Simulation summary

compound  symmetry  system  functional  remark  result
TlSn<sub>4</sub> intermetallic  R-3m, #166  -  r2SCAN  -  net magnetic moment μ 0.0 μB per atom
F2 O8 Ta3 Tl1  Cmmm, #65  (111) surface plane  r2SCAN  perhaps lowered by a distortion  E<sub>surf</sub> 0.9 J/m2
vanadium osmium carbide V<sub>2</sub>Os<sub>7</sub>C  P-3m1, #164  -  r2SCAN  -  K<sub>0</sub> 380 GPa
Al1 As1 Cd1 Ge3 S1 Si3  R3m, #160  (01-15) surface plane  r2SCAN  may be polar  E<sub>surf</sub> 1.1 J/m2